First-principles data

Crystal; System; Functional; Remark; Result
reaction CoCp2(g) + 2 SiHCl3(g) + H2(g) → CoSi(s) + SiCl4(g) + 2 CpH(g) + 2 HCl(g); -; r²SCAN+rVV10//rev-vdW-DF2; this method missed its lab check, putting depositions too far uphill; "electronic reaction energy 0.28 eV; reaction free energy with each gas at 1 bar (200 °C) -0.22 eV; reaction free energy with each gas at 1 bar (300 °C) -0.34 eV; reaction free energy with each gas at 1 bar (400 °C) -0.46 eV"
gaseous YH(OMe)2; name: hydridodimethoxoyttrium; binary-encounter-Bethe (BEB) theory on G0W0 levels//ωB97X-D3(BJ); not checked against measurements; "total electron-impact ionization cross section at 10 eV 0.257 Å²; total electron-impact ionization cross section at 12 eV 1.31 Å²; total electron-impact ionization cross section at 15 eV 2.98 Å²; total electron-impact ionization cross section at 20 eV 6.29 Å²; total electron-impact ionization cross section at 30 eV 10.6 Å²; total electron-impact ionization cross section at 50 eV 14.4 Å²"
gaseous Cr(CO)4(OH2); name: aquatetracarbonylchromium; r²SCAN-D4//ωB97X-D3(BJ); "not checked against measurements; the double hybrid and the other functionals disagree"; "vertical ionization energy 7.70 eV; vertical electron affinity 0.98 eV"
gas-phase reaction NiI2 + SiH4 → NiHI + SiH3I; -; CCSD(T)//PBE0-D3(BJ); "not checked against measurements; the program warned about an electronic state; a large T1 diagnostic"; reaction enthalpy at 298 K 96.5 kJ/mol
decomposition of surface-bound MoOCl4 to surface-bound MoCl4 and O on Mo(110) with 5.3 coadsorbed H atoms per nm²; 1.12 nm² surface supercell; r²SCAN+rVV10//rev-vdW-DF2; "the same calculation in rev-vdW-DF2 missed its lab check on clean surfaces' barriers; the saddle has no imaginary mode on a rigid slab; any barrier to entering the layer is left out"; energy of the transition state relative to the gas-phase reactant -6.51 eV
OH-terminated α-cristobalite SiO2(101) with 4.9 single Si-OH groups per nm²; "band of the bend of OH bonded to Si (mixed with the Si-O stretch of OH bonded to Si; the higher in wavenumber of 2 such; one mode per cell) at the reacting site before the step O-SiH2I* + H2O → O-SiH2(OH)* + HI (earlier: SiH2I2 binds at O-H and loses I as HI), 1.6 nm² supercell"; r²SCAN+rVV10; such values missed their lab check in r2SCAN+rVV10; harmonic wavenumber 908 cm-1
free-standing ZrO2 slab (parent phase: tetragonal P42/nmc, orientation: (100), cation layers: 8); orientation given for a 3.6 × 3.6 × 5.2 Å bulk cell, top and bottom each with 2 × (O exchanged for 2 F) per 37 Å²; r²SCAN on r²SCAN+rVV10 geometries; "not checked against measurements; it may have no barrier to the lower form; only metastable"; "surface energy (mean of both faces, relative to the crystal and free HF and H2O at 0 K) -0.5 J/m2; energy relative to the bulk monoclinic (P21/c) phase and free HF and H2O at 0 K -66.9 meV per cation; magnitude of the difference between its faces' vacuum levels 0.00 eV"
the aqueous cleavage of the Si-N bond of Si(NH2)3-NH2 (a cluster model of silicon nitride) by HF with H3PO4; 3 further explicit waters, etchant at 1 mol/L, its parts already together, an alternative to the lowest path found, associative path; LC-ωPBE-D3(BJ)/SMD//B3LYP-D4; "this method missed its lab check; rough, as a constrained structure stands in for a saddle; ωB97M-V's Si-N barriers are far below those from measured etch rates"; Gibbs energy barrier at 25 °C (largest rise from the reactants or any minimum reached first) 46.6 kJ/mol
amorphous Ga2O3; "O atom (bonded to 3 Ga; 3.71 Å from the defect) at an O vacancy holding one H (charge +1; as H on metal; the missing O was bonded to 3 Ga; nearest metals Ga at 1.8 Å, Ga at 2.1 Å, Ga at 2.4 Å, Ga at 3.2 Å and Ga at 3.5 Å)"; HSE06 on r²SCAN geometries; "such values missed their lab check; a learned potential made the glass"; quadrupole coupling C_Q of ¹⁷O 5.38 MHz
2H-MoS2 (space group P63/mmc) with Nb replacing 3.12% of the Mo atoms (5.8×10²⁰ cm⁻³); bulk layered material, ordered neutral dopants, lattice constants fixed at pristine r2SCAN+rVV10 values, SOC neglected; r²SCAN on r²SCAN+rVV10 geometries; not checked against measurements; "band velocity relative to the undoped band's (corrected for the array's band folding, at the Fermi surface) 0.98; spectral weight kept by the unfolded band (at the Fermi surface) 87 %; share of the band on Nb (at the Fermi surface) 4.5 %; share of the band on the replaced atom before doping (at the Fermi surface) 2.1 %"
SiCl3OC(CH3)(CHC(CH3)(O))(ads) → acac(ads) + SiCl3(ads) on CoSi2(110) (Co/Si-terminated); acac: acetylacetonate; harmonic transition-state theory on rev-vdW-DF2; "this method missed its lab check on barriers; only an estimate, as no saddle converged"; "log10 of the backward rate constant in s⁻¹ (300 °C, per site at unit coverages) 2.2; log10 of the reaction probability per collision from the gas (300 °C) 0.0"
amorphous ternary oxide containing gallium and zinc in a mole ratio of 5 to 1; "O atom (of a hydroxyl; neighbours Ga at 1.96 Å (which has 5 O), Ga at 1.97 Å (5 O); H at 1.005 Å; 1.01 Å from the defect) at interstitial H (charge +1; as a hydroxyl; nearest metals Ga at 2.3 Å, Ga at 2.4 Å, Ga at 2.5 Å, Ga at 2.6 Å and Ga at 3.4 Å)"; r2SCAN; "not checked against measurements; a learned potential made the glass; includes a lasting rearrangement of the glass; without the cell's charged background, about 0.2 eV higher per unit of positive charge; with the core hole its sign may differ"; "initial-state O 1s binding-energy shift (relative to its element's mean in the defect-free film) 0.54 eV; initial-state O 1s binding-energy shift (relative to the same atom without the defect) 0.84 eV"